Calculated properties

DFT-HSE06 predicts that a pair made of a substitutional silicon impurity at the aluminum site and an aluminum vacancy in wurtzite AlN (charge +1, spin 3/2, about C1 symmetry, nucleus: N with 3 Al at 1.87 to 1.89 Å, 3.52 Å from the atom with the most spin, mean of 2 alike) (remark: the ground state is unsure) has a ¹⁴N principal hyperfine coupling constant (smallest in magnitude) of -3.23 MHz, a ¹⁴N HFC principal value Aii (second largest in magnitude) of -3.28 MHz, a principal ¹⁴N hyperfine coupling constant of largest magnitude of 33.9 MHz and a core-polarization contribution to the ¹⁴N isotropic hyperfine coupling constant of -12.3 MHz.

DFT-HSE06 predicts that a pair made of a substitutional silicon impurity at the boron site and a boron vacancy in h-BN (P63/mmc, no. 194) (at the measured lattice, charge -1, spin 1/2, about C1 symmetry, nucleus: N with 3 B at 1.43 to 1.47 Å, 2.43 Å from the atom with the most spin) has a ¹⁴N principal hyperfine coupling constant (smallest in magnitude) of 8.88 MHz, a ¹⁴N HFC principal value Aii (second largest in magnitude) of 8.92 MHz, a principal ¹⁴N hyperfine coupling constant of largest magnitude of 14.2 MHz and a core-polarization contribution to the ¹⁴N isotropic hyperfine coupling constant of -1.49 MHz.